| Compound | Space group | Case | Functional | Remark | Result |
|---|---|---|---|---|---|
| NH₃(ads) → NH₂(ads) + H(ads) on Ru(10-15) at an O precoverage of 8.9 nm⁻² | - | simulation cell of 1.35 nm² in the surface plane | r2SCAN+rVV10//rev-vdW-DF2 | the same calculation in rev-vdW-DF2 missed its lab check on clean surfaces' barriers; the layer rearranges into a higher form than its reference, and a lower one may exist; the barrier may be too high, as the path starts above the reactants' lowest state; the search may have missed a lower arrangement of the layer | activation barrier from the adsorbed reactant 2.00 eV; reverse activation barrier from the separately adsorbed products 1.15 eV |
| indium- and gadolinium-codoped wurtzite AlN, with 12.5% and 12.5% of cation sites occupied, respectively | - | unstressed, disorder represented by a single Al₃₆In₆Gd₆N₄₈ quasirandom cell | r2SCAN+rVV10 | this method missed its lab check | electromechanical coupling kt² 7.7 % |
| a-InGaZnO₄ | - | O atom (bonded to 2 In and 1 Ga; 3.35 Å from the defect) at an O vacancy (charge 0; the missing O was bonded to 3 In and 1 Ga; nearest metals In at 1.9 Å, In at 2.0 Å, In at 2.5 Å, Ga at 2.5 Å and Ga at 2.9 Å) | HSE06 on r2SCAN geometries | such values missed their lab check; a learned potential made the glass | quadrupole coupling C_Q of ¹⁷O 4.97 MHz |
| Re solute atom at the [1-10]-axis Σ3 symmetric tilt CSL boundary on the (111) plane of bcc Mo | - | solute swapped for a Mo atom 1.9 Å from the plane of the boundary, one per 0.69 nm² of boundary area | DFT-r2SCAN | this method missed its lab check | segregation energy from a substitutional site in bulk Mo (negative if bound) -0.07 eV |
| bare α-Al2O3(0001) | - | C atom (in C4H12NSi; bonded to 3 H and C; one of 2 alike) of reacted SiH3(NEt2) (split into C4H12NSi (on Al and O) and H (on Al)), coverage 0.73 per nm² | PBEsol ΔSCF on r2SCAN+rVV10 geometries | its lab check passed, but had no case like this; other products may be lower | core-level C 1s binding energy (from the vacuum level of the adsorbate-free surface, calibrated to one measured line) 290.01 eV |
| single Mn atom on freestanding pristine monolayer 1H-NbS₂ | - | at its adsorption site | rev-vdW-DF2 | the same calculation in r2SCAN+rVV10 missed its lab check | distance from the sheet's mid-plane 2.29 Å |
| zinc-blende AlP | F-43m | As incorporated on the Al sublattice (As_Al), electrically neutral | DFT-HSE06 | from a small supercell, whose images affect the defect strongly | distance from As to P (the 4 nearest P) 2.49 Å; stretching force constant between As and P (the 4 nearest P) 4.1 eV/Å² |
| amorphous HfO2 with 6.7 OH per nm² | - | reaction Si(nPr)(OMe)3 → Si(nPr)(OMe)2* + OMe* (with further changes of bonds; Si(nPr)(OMe)3 = trimethoxy(propyl)silane), 1.19 nm² cell, gas at 10 Pa | transition-state theory on r2SCAN+rVV10 | this method missed its lab check on sticking probabilities; a lower path may exist; one patch of a glass that a learned potential made; other bonds change too; the product can fall back, so it assumes a further step that takes 1 s; with estimated vibrations | log10 of the net rate per site in s⁻¹, ignoring competing reactions (150 °C) 0.9; log10 of the net rate per site in s⁻¹, ignoring competing reactions (250 °C) -0.6; log10 of the net rate per site in s⁻¹, ignoring competing reactions (350 °C) -3.5; log10 of the net rate per site in s⁻¹, ignoring competing reactions (450 °C) -5.7 |
| a-InGaO (In:Ga = 1:2) | - | Ga atom (bonded to 5 O; 3.64 Å from the defect) at an O vacancy (charge 0; the missing O was bonded to 4 Ga; nearest metals Ga at 1.8 Å, Ga at 2.1 Å, Ga at 2.3 Å, Ga at 2.3 Å and Ga at 3.2 Å) | DFT-r2SCAN | not checked against measurements; a learned potential made the glass; with the core hole its sign may differ | initial-state Ga 1s binding-energy shift (relative to its element's mean in the defect-free film) 0.11 eV; initial-state Ga 1s binding-energy shift (relative to the same atom without the defect) 0.12 eV |
| TiN(111), with a full layer of NH in the places of the next N | - | reaction N-H* + MoO2Cl2 → N-MoO2Cl* + HCl (first ligand exchange), 0.93 nm² slab cell | RPBE//r2SCAN+rVV10 | not checked against measurements; other bonds change too | reaction energy (from the separated reactants to the adsorbed products, before desorption) 0.14 eV |
| a-Ta₂O₅ with a surface OH coverage of 4.7 per nm² | - | reaction O-H* + Ru(tmm)(CO)3 → O-Ru(CO)3(tmm·H)* (Ru(tmm)(CO)3 = tricarbonyl(trimethylenemethane)ruthenium) at a full inhibitor layer of acetylacetone (enol) (bound by Hacac + OH* → C5H7O2* + H2O; 3.1 per nm²), lateral cell area: 1.27 nm² | optB88-vdW//r2SCAN+rVV10 | not checked against measurements; one patch of a glass that a learned potential made; the slab has a lower form | transition-state energy (relative to the separated reactants) 0.99 eV; activation barrier (from the adsorbed state) 1.88 eV; shift of the transition-state energy by the inhibitor (inhibited less uninhibited surface, each at its best site) 0.92 eV; reaction energy (from the separated reactants to the adsorbed products) -0.15 eV |
| Al₂Cu | I4/mcm | S at an interstitial site (Sᵢ), most stable position, S coordination: 4 Al, S source: S₂(g) | r2SCAN+rVV10 on rescaled r2SCAN geometries | not checked against measurements | solution energy (without zero-point energy) -0.34 eV; solution energy (with zero-point energy from r2SCAN) -0.31 eV |
| LuB₂C | Pbam | structure optimized with r2SCAN, axes chosen so that b > a > c | LAK | - | mean Fermi velocity 6.73 ×10⁵ m/s |
| gas-phase reaction Pb(OEt)4 → Pb(OH)(OEt)3 + C2H4 | - | - | ωB97M-V | - | magnitude of the transition state's imaginary frequency 1605 cm-1; C-H distance in the transition state (breaking bond) 1.527 Å; O-C distance in the transition state (breaking bond) 1.723 Å; O-H distance in the transition state (forming bond) 1.158 Å |
| amorphous Si₃N₄ film surface with NH₂ and NH site densities of 4.3 and 4.3 nm⁻², respectively | - | dichlorobis(cyclopentadienyl)hafnium adsorbed on a full inhibitor layer of acetic acid (bound by AcOH + NH2* → C2H3O2* + NH3; 4.3 per nm²), lateral cell area: 1.16 nm² | r2SCAN+rVV10 | not checked against measurements; one patch of a glass that a learned potential made; the slab has a lower form | molecular adsorption energy (negative if bound) -0.92 eV |
| reaction AlH(Me-amd)* → Al(Me-amd)* + H* on Rh(111) | - | Me-amd: N,N'-dimethylacetamidinate | optB88-vdW//rev-vdW-DF2 | this method puts whole depositions too far uphill | reaction energy (each species adsorbed separately) 0.02 eV |
| EtCp–SiI bond scission in adsorbed cyclo[C(CH₂CH₃)(SiI)CHCHCHCH] on Ni/Si-terminated NiSi(111) (both fragments adsorbed) | - | - | harmonic transition-state theory on optB88-vdW//rev-vdW-DF2 | the same calculation in rev-vdW-DF2 missed its lab check on barriers | log10 of the forward rate constant in s⁻¹ (200 °C) 7.5; log10 of the forward rate constant in s⁻¹ (300 °C) 8.7; log10 of the forward rate constant in s⁻¹ (400 °C) 9.5; log10 of the backward rate constant in s⁻¹ (300 °C, per site at unit coverages) -0.6 |
| gas-phase reaction TaI5 + H2 → TaHI4 + HI | - | - | transition-state theory on ωB97M(2)//PBE0-D3(BJ) | not checked against measurements; the saddle lies below the separated products | log10 of the rate per molecule in s⁻¹ under 100 Pa of the co-reactant (200 °C) -6.9; log10 of the rate per molecule in s⁻¹ under 100 Pa of the co-reactant (300 °C) -5.1; log10 of the rate per molecule in s⁻¹ under 100 Pa of the co-reactant (400 °C) -3.8 |
| clean W(110) surface | - | CF3C2H4SH adsorbed, lateral cell area: 1.13 nm² | r2SCAN+rVV10 | - | change in the cell's dipole moment on adsorption (positive if its positive end points outward) 0.32 e Å; change in work function on adsorption -0.51 eV; zero-point correction to the adsorption energy 0.03 eV; harmonic entropy of adsorption (250 °C, 1 bar) -202 J/(mol K) |
| a-InZnO (In:Zn = 1:3) | - | Zn atom (bonded to 4 O at 1.93 to 2.05 Å), melt-quench model no. 4, without defects | LAK on r2SCAN geometries | such values missed their lab check; a learned potential made the glass | quadrupole coupling C_Q of ⁶⁷Zn -18.2 MHz |
| a-InZnO (In:Zn = 5:1) | - | In atom (neighbours O at 2.13, 2.19, 2.20, 2.23 and 2.32 Å; nearest metal In at 3.06 Å; 1.85 Å from the defect) with the most spin in its sphere at an O vacancy (charge +1; the missing O was bonded to 3 In; nearest metals In at 1.9 Å, In at 2.0 Å, In at 2.1 Å, In at 3.5 Å and In at 3.8 Å) | HSE06 on r2SCAN geometries | not checked against measurements; a learned potential made the glass; it may ionize in a larger cell; this method's Ga and In couplings were 30 to 70% too small in two measured radicals; the isotropic part lacks core polarization; this form is never the stable one in HSE06 | isotropic ¹¹⁵In hyperfine coupling 1432 MHz; principal ¹¹⁵In hyperfine value (smallest in size) 1390 MHz; principal ¹¹⁵In hyperfine value (middle in size) 1391 MHz; principal ¹¹⁵In hyperfine value (largest in size) 1515 MHz |
| RuSi | Pm-3m | interstitial Si | RPBE + dilute-defect thermodynamics | not checked against measurements; may not be converged with the cell's size | effective formation energy at low temperature (stoichiometric crystal) 5.94 eV |
| wurtzite AlN with Be on 25% of the cation sites and Hf on 25% of the cation sites | - | stress-free, one quasi-random Al24Be12Hf12N48 cell | r2SCAN+rVV10 | - | static permittivity perpendicular to c (at fixed strain) 11.09; static permittivity along c (at fixed strain) 18.73 |
| quartz (SiO₂) | P3₂21 | Se incorporated on the O sublattice (Se_O), net magnetization 1 μB (q = -1), 0 μB (q = -2), metastable geometry for q = -1 | DFT-HSE06 | one charge is never the lowest (negative U); such barriers missed their lab check, and real ones can be far lower | classical capture barrier from the configuration-coordinate curves (electron capture at charge -1) 0.45 eV; Marcus capture barrier (electron capture at charge -1) 0.48 eV |